crystal	symmetry	system	method	surface energy [J/m2]
NiAu2	C2/m	(001) surface, 13.4 Å thin film	EAM (force field)	1.1